Calculations on Nb8MoRh7 (I4mm) (middle pair) with GGA-PBEsol yield a shortest Mo–Mo distance of 3.296 Å.